First-principles data

formula, symmetry, system, theory, remark, result
rhombohedral LaAlO3, R-3c, In on La's site, r2SCAN, -, "distance between In and its nearest neighbor O in the 0 charge state 2.27 angstrom; distance of the In atom from the lattice site, charge 0 0.20 angstrom; distance between In and its nearest neighbor O in the -2 charge state 2.68 angstrom; distance of the In atom from the lattice site, charge -2 0.01 angstrom"
zircon (ZrSiO₄), -, substitutional indium on the silicon site, HSE06, this charge state isn't settled, "distance between In and its nearest neighbor O in the -3 charge state 2.06 angstrom; distance of the In atom from the lattice site, charge -3 0.71 angstrom"